RPBE at r²SCAN's lattice gives B on Si's site next to interstitial Co in diamond cubic Si (Fd-3m) (charge 0, C3v symmetry) an average B–Si bond length (4 bonds of the defect B, 64-site supercell, single k-point) of 2.143 angstrom.